First-principles data

| compound | space group | system | method | remark | result |
|---|---|---|---|---|---|
| indium gallium zinc oxide | R3m | strontium on the zinc site, ordered model, q = 0, defect density 1e20 cm⁻³, orientational average | PBEsol (partly with r²SCAN force constants) + T-matrix and Boltzmann transport | the same calculation in r2SCAN missed its lab check; the real, disordered material conducts heat much less well | LTC at room temperature with a 20 nm boundary MFP 4.67 W m-1 K-1; LTC at room temperature with a 100 nm boundary MFP 7.23 W m-1 K-1; LTC at room temperature with a 1000 nm boundary MFP 10.7 W m-1 K-1 |
| 3C-SiC | F-43m | interstitial Mn, charge +2, 5 unpaired electrons, no free-carrier scattering, 1e20 defects/cm³ | PBEsol (partly with r²SCAN force constants) + T-matrix and Boltzmann transport | the same calculation in r2SCAN missed its lab check on dopants that give free carriers; the defect's scattering is probably a little low; leaves out scattering by the defect's spin or reorientation; may not be converged in the phonon mesh | LTC at room temperature with a 20 nm boundary MFP 27.1 W m-1 K-1; LTC at room temperature with a 100 nm boundary MFP 56.2 W m-1 K-1; LTC at room temperature with a 1000 nm boundary MFP 99.2 W m-1 K-1 |
| zinc-blende aluminum phosphide | F-43m | zinc in an interstitial position, q = +2, without phonon-carrier scattering | HSE06 (partly with r²SCAN force constants) + T-matrix and Boltzmann transport | the same calculation in r2SCAN missed its lab check on dopants that give free carriers; the defect's scattering is probably a little low | phononic thermal conductivity at room temperature with 1 × 10¹⁷ defects per cubic centimeter 105 W m-1 K-1; lattice component of the thermal conductivity at room temperature with 1 × 10¹⁸ defects per cm³ 103 W m-1 K-1; κ_lat(300 K) at a defect concentration of 1×10¹⁹ cm⁻³ 85.3 W m-1 K-1; 300 K lattice thermal conductivity at a defect density of 1E20 cm-3 43.6 W m-1 K-1; lattice thermal conductivity κL (300 K, 1e21 defects/cm³) 16.1 W m-1 K-1 |
| corundum-type gallium oxide | - | arsenic on the oxygen site, charge state +5, off-site As (interstitial–vacancy-like), free-carrier scattering neglected, defect concentration 1×10²⁰ cm⁻³, directionally averaged | r²SCAN + T-matrix and Boltzmann transport | this method missed its lab check on dopants that give free carriers; rough, as a distortion around the defect is nearly unstable | lattice thermal conductivity κL at room temperature in the mass-only approximation for defect scattering 15.8 W m-1 K-1 |
| wurtzite GaN | P63mc | Sb on Ga's site, charge +1, 1 unpaired electron, no free-carrier scattering, averaged over directions | PBEsol (partly with r²SCAN force constants) + T-matrix and Boltzmann transport | the same calculation in r2SCAN missed its lab check on dopants that give free carriers; the defect's scattering is probably a little low; leaves out scattering by the defect's spin or reorientation | phononic thermal conductivity at room temperature with 1 × 10¹⁷ defects per cubic centimeter 223 W m-1 K-1; lattice component of the thermal conductivity at room temperature with 1 × 10¹⁸ defects per cm³ 211 W m-1 K-1; κ_lat(300 K) at a defect concentration of 1×10¹⁹ cm⁻³ 165 W m-1 K-1; 300 K lattice thermal conductivity at a defect density of 1E20 cm-3 79.5 W m-1 K-1 |
| wurtzite aluminum nitride | P63mc | silicon on the nitrogen site, q = +1, S = 2/2, n_def = 1×10²⁰ cm⁻³, without phonon–carrier scattering, orientational average | r²SCAN + T-matrix and Boltzmann transport | this method missed its lab check on dopants that give free carriers; leaves out scattering by the defect's spin or reorientation | lattice thermal conductivity κL at room temperature in the mass-only approximation for defect scattering 307 W m-1 K-1 |
| cubic gallium phosphide | - | aluminum in an interstitial position, +1 charge state, 1 × 10²⁰ defects per cm³, excluding phonon scattering by free carriers | PBEsol (partly with r²SCAN force constants) + T-matrix and Boltzmann transport | the same calculation in r2SCAN missed its lab check on dopants that give free carriers; the defect's scattering is probably a little low; may not be converged in the phonon mesh | LTC at room temperature with a 20 nm boundary MFP 5.47 W m-1 K-1; LTC at room temperature with a 100 nm boundary MFP 10.2 W m-1 K-1; LTC at room temperature with a 1000 nm boundary MFP 18.3 W m-1 K-1 |
| magnesium oxide | Fm-3m | rhenium on the magnesium site, charge state +2, 3 unpaired electrons, free-carrier scattering neglected | HSE06 (partly with r²SCAN force constants) + T-matrix and Boltzmann transport | the same calculation in r2SCAN missed its lab check on dopants that give free carriers; the defect's scattering is probably a little low; leaves out scattering by the defect's spin or reorientation | phononic thermal conductivity at room temperature with 1 × 10¹⁷ defects per cubic centimeter 54.8 W m-1 K-1; lattice component of the thermal conductivity at room temperature with 1 × 10¹⁸ defects per cm³ 54.4 W m-1 K-1; κ_lat(300 K) at a defect concentration of 1×10¹⁹ cm⁻³ 51.2 W m-1 K-1; 300 K lattice thermal conductivity at a defect density of 1E20 cm-3 36.2 W m-1 K-1; lattice thermal conductivity κL (300 K, 1e21 defects/cm³) 13.4 W m-1 K-1 |